First-principles data

At the r²SCAN+rVV10 level, a lone Cl ad-atom on Rh(110) (remark: this method missed its lab check on barriers; the slab's magnetism may be an artefact) shows an adatom migration barrier for hopping in the most favorable direction of 0.236 eV.
At the BEEF-vdW on rev-vdW-DF2 geometries level, an ordered monolayer of the carboxylic acid C13H26O2 (R-COOH → RCOO* + H*, R = dodecyl, H* on a surface anion) on unmodified MgO (100) surface (remark: this kind of calculation missed its lab check) shows a surface density that minimises the energy per adsorbed molecule (3.25, 3.79 and 4.55 compared) of 4.55 molecules/nm².
At the LDA on r²SCAN+rVV10 geometries level, a shorted capacitor of polar (Pca21) Hf0.5Zr0.5O2 (001) between Ti-ended TiN(111) electrodes (8 cation planes thick, ordered alloy, rock-salt TiN strained to fit the film, abrupt single-domain model, polarization counted from cubic fluorite, with V in place of all the outermost cations and 1/2 O added for each outermost cation at its top interface, polarized toward the top interface) (remark: the same calculation in HSE06 missed its lab check; sensitive to spin) shows an n-type SBH (polarization away from the interface) of 0.83 eV, an electron barrier Φe at the interface with positive bound polarization charge of 1.64 eV, a Schottky barrier for holes ΦBp (P away from the contact) of 3.18 eV and a Schottky barrier for holes ΦBp (P toward the contact) of 2.37 eV.
According to LAK with a full core hole on r²SCAN geometries, an O atom (neighbours Ga at 1.86 Å (which has 5 O), Ga at 1.90 Å (4 O), Zn at 2.04 Å (4 O), Zn at 2.17 Å (4 O)) in a-GaZnO (Ga:Zn = 1:5) (pristine, quenched model 6, 1 eV broadening, energies calibrated against the measured ZnO peak) (remark: not checked against measurements; a learned potential made the glass) has a X-ray absorption cross-section σ at O K-edge peak 1 of 3 of 1.34 Mb, a maximum cross-section σ_max of O K-edge absorption peak 2 of 3 of 0.53 Mb and an absolute height of the 3rd of 3 oxygen K-edge absorption peaks of 0.51 Mb.
At the harmonic transition-state theory on r²SCAN+rVV10//rev-vdW-DF2 level, HCHO* dissociation to HCO* + H* on PF₃/Mo(110) with 3.6 PF₃ species/nm² (1.12 nm² of surface per periodic cell) (remark: the same calculation in rev-vdW-DF2 missed its lab check on clean surfaces' barriers) shows a lg(k_fwd/s⁻¹) at 200 °C of 8.9, a lg(k_fwd/s⁻¹) at 300 °C of 9.6, a lg(k_fwd/s⁻¹) at 400 °C of 10.2 and a log₁₀(k_−1/s⁻¹), reverse step, per site with θ = 1 for each reacting adsorbate, T = 300 °C of 5.3.
At the PBE0-D3(BJ)//ωB97X-D3(BJ) level, the gas-phase ligand exchange PtH2(CH3)Cp + BH3 → PtH3Cp + BH2CH3 (remark: not checked against measurements) shows an enthalpy of reaction at 298 K of -85.9 kJ mol⁻¹.
According to HSE06 on r²SCAN geometries, BP (F-43m) with Si on 3.12% of the B sites (1.3×10²¹ cm⁻³) (periodic array of neutral dopants, at the undoped r2SCAN lattice, no spin-orbit coupling) (remark: not checked against measurements) has a doping-induced valence band edge shift (aligned at the host cores) of -0.044 eV, a valence-band-edge spectral weight after doping of 99 %, a Si character at the top of the valence band of 1.2 %, a doping-induced conduction band edge shift (aligned at the host cores) of -0.143 eV, a fraction of spectral weight preserved at the conduction band edge of 99 % and a percentage contribution of silicon to the conduction band minimum (CBM) of 3.5 %.
At the PBEsol ΔSCF on r²SCAN+rVV10 geometries level, an N atom (bonded to H, N and C) of intact adsorbed benzotriazole on bare CoSi2(111), ending in a Si-Co-Si trilayer (coverage 0.91 per nm²) (remark: its lab check passed, but had no case like this) shows a N 1s BE (vs. EF, one-point calibration to experiment) of 401.25 eV.
At the HSE06 level, the Ag(Zn)–Liᵢ complex in wurtzite ZnO (P6₃mc) (charge +1, spin 1/2, about Cs symmetry, nucleus: O with 3 Zn at 1.95 to 1.99 Å and 1 Ag at 2.03 Å, 2.03 Å from the atom with the most spin) shows a l = 1 component of the spin population in the atom's PAW sphere of 0.154 electrons.
At the r²SCAN on PBEsol geometries level, randomly placed Co atoms on Ni sites in NiSi2 (Fm-3m) (2.9 per 100 lattice sites, or 9% of the Ni sites) shows a Fermi-level DOS per atom of 0.24 states/(eV atom).
At the LDA on r²SCAN+rVV10 geometries level, a shorted capacitor of wurtzite AlN (0001) between Ti-ended TiN(111) electrodes (8 cation planes thick, rock-salt TiN strained to fit the film, abrupt single-domain model, with 2/3 N added for each outermost cation at its top interface) (remark: not checked against measurements; an electrode reconstructed; such voltages were far off in lab checks, mostly with the wrong sign) shows an internal bias voltage at zero displacement field (top minus bottom electron barrier height) of 0.67 V.
According to HSE06 ΔSCF on r²SCAN geometries, N on O's site next to Ti on In's site in bixbyite In2O3 (Ia-3) (charge +2, on the In site with 6 O at 2.13 to 2.23 Å, atom: O with 1 N at 1.51 Å, 1 Ti at 1.99 Å and 2 In at 2.46 to 2.48 Å, 1.5 Å from the defect) (remark: such values missed their lab check) has an O 1s core-level shift relative to the perfect crystal of 2.58 eV.
At the ωB97M-V/SMD//B3LYP-D4 level, F⁻(aq) cleavage of Si-O in Si(C₆H₅)(OH)₂-OSiH₃, a model cluster for a low-k film or a monolayer of silane (microsolvated by 3 extra waters, 1 mol/L etchant, associative route) (remark: this method missed its lab check) shows a contribution of the gas-phase electronic energy to Δ‡G at T = 25 °C of -99.5 kJ mol⁻¹, a continuum solvation contribution to ΔG‡ at 25 °C of 74.5 kJ mol⁻¹, a ΔZPVE term in ΔG‡ (25 °C) of 16.2 kJ mol⁻¹, a thermal correction to ΔH‡ at 25 °C (ZPE not included) of -6.4 kJ mol⁻¹ and an activation entropy term −TΔS‡ at 25 °C of 72.9 kJ mol⁻¹.
At the DD-PBE0 level, oxygen vacancy in amorphous In–Mg–Zn–O (In:Mg:Zn = 3:1:2) (site-averaged) (remark: a learned potential made the glass; not checked against measurements) shows a lowest one-hop vacancy diffusion barrier, q = +2 of 0.77 eV.
According to PBEsol ΔSCF on HSE06 geometries, an O atom (bonded to 1 Al at 1.82 Å and 2 Zr at 2.09 to 2.11 Å; 0.2 Å from the defect's centre; at the interface) at an O vacancy (charge +1; spin moment 1 μB; 0.1 Å into the amorphous Al2O3 from the interface) in a stack of amorphous ZrO₂/amorphous Al₂O₃ heterostructure (remark: atoms' shifts narrowly missed their lab check; one small model of the interface; atoms move off their sites; the defect has rebonded away from its first site) has an O 1s chemical shift due to initial-state effects, relative to the same atom in the defect-free system of 0.88 eV and a contribution of final-state screening to the oxygen 1s XPS shift compared with the same atom without the defect of 0.35 eV.
According to r2SCAN, a free-standing [100] nanowire (d = 0.93 nm) of Mo₂N (I4₁/amd) (24 atoms per unit cell, composition Mo₁₆N₈, T = 300 K, transport along the wire axis) (remark: not checked against measurements) has a G_ball of 5.60 G₀, a ballistic conductance per unit area of 0.643 ×10¹⁵ S/m², a specific ballistic conductance (G/A) divided by its bulk value of 0.697 and a conductivity relative to bulk at the same constant relaxation time of 0.594.
At the HSE06 level, the Ga(Al)–Hf(Al) complex in alpha-Al₂O₃ (R-3c) (charge 0, spin 1/2, about C3 symmetry, nucleus: Hf with 6 O at 2.04 to 2.09 Å, part of the defect, 2.67 Å from the atom with the most spin) (remark: this charge is never the stable one) shows an atomic spin population (Voronoi partitioning) of 0.217 electrons, a site-projected net spin of s character (PAW sphere) of 0.003 electrons, a l = 1 component of the spin population in the atom's PAW sphere of 0.003 electrons and a Nd↑ − Nd↓ in the atom's PAW sphere of 0.197 electrons.
According to rev-vdW-DF2, an ordered monolayer of the thiol C12H23F3S (R-SH → RS* + H*, R = 12,12,12-trifluorododecyl, H* on a surface anion) on unmodified GaN (10-10) surface (molecular coverage 3.04 nm⁻², 1 per periodic cell) has a no. of gauche bonds in tails of 0 per cell, a mean number of surface anchoring bonds of 1 per molecule and an adsorbate sulfur to surface gallium bond length of 2.25 Å.
According to harmonic transition-state theory on RPBE//rev-vdW-DF2, the reaction CH3CH2OH* → CH3CHOH* + H* on Ru(0001) precovered with 5.9 CH3 per nm² (1.02 nm² cell) (remark: the reactant is unbound in this method, so this means little) has a lg(k_fwd/s⁻¹) at 200 °C of 0.9, a lg(k_fwd/s⁻¹) at 300 °C of 2.8 and a lg(k_fwd/s⁻¹) at 400 °C of 4.2.
According to r2SCAN, an O atom (bonded to 3 In and 1 Zn; 3.17 Å from the defect) at an O vacancy with one H 3.3 Å away (charge -1; as H on metal; the missing O was bonded to 3 In and 1 Zn; the metals nearest to the vacant site are In at 1.8 Å, In at 1.9 Å, In at 2.0 Å, In at 3.4 Å and In at 3.5 Å) in amorphous In-Zn oxide (In:Zn = 2:1) (remark: not checked against measurements; a learned potential made the glass; metals trap two of the electrons, and in HSE06 such forms are almost never as stable as charge +1; without the cell's charged background, about 0.2 eV higher per unit of positive charge; with the core hole its sign may differ) has an initial-state O 1s core-level binding energy shift relative to the O average in the defect-free film of 0.14 eV and an initial-state oxygen 1s core-electron binding energy minus that of the same atom without the defect of 0.06 eV.
At the HSE06-D3(BJ) on r²SCAN+rVV10 geometries level, one S atom on free-standing monolayer h-BN with a Stone-Wales defect (the relaxed defect's two sides differ, and one is called the upper, where it lands from below) (remark: bonds of the sheet break open; the atom heals the defect) shows a calculated E_gap(Γ) for a sheet supercell of 72 atoms of 4.27 eV.
According to HSE06+D3(BJ), substitutional S on the O site near the interface of amorphous HfO₂ on monolayer MoS₂ (0.9 Å into the amorphous HfO2 from interface 2, at a site bonded to 3 Hf, Fermi level at the VBM of monolayer MoS2, against orthorhombic S8 and O2 molecules) (remark: one site in one model; not checked against measurements) has a ΔHf (q = 0) of 2.29 eV.
At the HSE06 on r²SCAN+rVV10 geometries level, Pca2₁ HfO₂ with 6.25% Mg on cation sites, compensated by vacancies on 3.12% of O sites ((111)-oriented film at +2% epitaxial strain, biaxial, one Hf₃₀Mg₂O₆₂ special quasirandom structure, uniform switching in which polar layers become spacers and vice versa) (remark: another path to the same state is lower) shows a calculated energy band gap (at the transition state) of 5.45 eV.
According to rev-vdW-DF2, the band of the Mo-O stretch of O bonded to Mo (one mode per cell) at the reacting site after the step MoO2Cl2 → MoO2Cl* + Cl* on pristine Pt(111) slab (cell covering 1.1 square nanometres) (remark: such values missed their lab check in r2SCAN+rVV10; the product may have lower forms) has a harm. freq. of 964 1/cm.
According to transition-state theory on rev-vdW-DF2//r²SCAN+rVV10, the reaction In(CH3)3(g) + NH2* → NH(In(CH3)2)* + CH4(g) (exchange with a surface group; the two bonds swap partners) at a surface In atom on otherwise clean InN(10-10) (a neighbouring N bears H, 1.61 nm² cell) (remark: not checked against measurements; other bonds change too; the surface rearranged as it relaxed) has a log₁₀ of the rate of crossing the barrier from the gas, per free site, in s⁻¹, at p = 1 Torr and T = 400 °C of 2.7, a log₁₀ of the rate of crossing the barrier from the gas, per free site, in s⁻¹, at p = 1 Torr and T = 550 °C of 2.2 and a log₁₀ of the rate of crossing the barrier from the gas, per free site, in s⁻¹, at p = 1 Torr and T = 700 °C of 1.8.
According to PBE0-D3(BJ)//ωB97X-D3(BJ), the gas-phase dissociative electron attachment e⁻ + Ti(C5Me5)H3 → Ti(C5Me5)H2 + H⁻ (remark: not checked against measurements) has a thermodynamic threshold (T = 0 K) of 1.74 eV.
At the RPBE on r²SCAN geometries level, the Feᵢ defect in Ta₂C (P-3m1) shows a local magnetic moment on Fe of 1.30 μ_B.
At the TASK level, a Ga vacancy with added H near the interface of Si₃N₄ on the polar faces of Al₀.₂₅Ga₀.₇₅N (3.2 Å into Al₀.₂₅Ga₀.₇₅N from its metal-face (0001) plane, which forms interface 1 with Si₃N₄) (remark: one site in one model; shallow levels aren't counted; a broken-symmetry spin state) shows an energetically favoured charge state with EF at the top of the Al₀.₂₅Ga₀.₇₅N valence band of 1 e and a stable charge state at the CBM of Al₀.₂₅Ga₀.₇₅N of -2 e.
At the HISS level, the H interstitial near the amorphous HfO₂/monolayer WSe₂ interface (host a-HfO₂, depth from interface 2: 5.6 Å, bonded neighbors: 1 O at q = +1, 3 Hf at q = -1) (remark: one site in one model; the same calculation in HSE06 missed its lab check) shows a CTL (+1/-1) referenced to the VBM of single-layer WSe₂ of 1.76 eV.
At the PBEsol on HSE06 geometries level, the Cu(Y) defect in cubic Y₂O₃ (Ia-3) (charge state 0, S = 1, Y site with 6 O neighbors at 2.28 Å on average, approximate S₆ symmetry) shows a spin population summed over all Cu atoms of 0.85 electrons, a spin population summed over all O atoms of 1.12 electrons and a spin population summed over all Y atoms of 0.03 electrons.
According to optB86b-vdW, 1L-HfSe₂ on polar 1L-CuBiP₂Se₆ (√3×√3/1×1 supercell, twist angle 30°, polar layer strained to match, its polarization pointing away from HfSe₂, which is on its Cu-free side) (remark: not checked against measurements) has a VBM relative to the vacuum level above of -5.642 eV and an E_CBM w.r.t. the vacuum above the top surface of -5.127 eV.
According to r²SCAN-D4/SMD//B3LYP-D4, the aqueous cleavage of the Si-N bond of SiH3-NHSiH3 (a cluster model of hydrogen-rich nitride or polysilazane) by H3PO4 (3 further explicit waters, etchant at 1 mol/L, associative path) (remark: this method missed its lab check) has a ΔG of the reactant complex vs. separated reactants (25 °C) of 24.6 kJ mol⁻¹, a Gibbs energy of the addition intermediate at 25 °C measured from the isolated reactants of -2.2 kJ mol⁻¹, a ΔG‡(TS2) with respect to the separated reactants for Si–N bond scission at 25 °C of 10.5 kJ mol⁻¹ and a ΔG of the product complex vs. separated reactants (25 °C) of -31.2 kJ mol⁻¹.